First-principles data

Q: What does LDA give for YS2(0 0 1) (P21/c) (film 7.7 angstroms in thickness)?
A: The electron affinity (EA) is 4.59 eV.

Q: What does HSE06 give for Hg2Zn3Se3Te2(11-20) (R3m) (film 4.2 angstroms in thickness)?
A: The electron affinity (EA) is 3.42 eV.

Task: estimate the PBEsol result for Cs3K2AuAs2(11-20) (R-3m) (film 6.0 angstroms in thickness) (remark: doubtful: the result may have an error that comes from the set-up or the analysis).
Answer: electron affinity (EA) 1.45 eV

Q: What does HSE06 give for the (101) surface of Ca3Al2O6 (I4/mmm) (10.8 Å film)?
A: The electron affinity (EA) is 1.65 eV.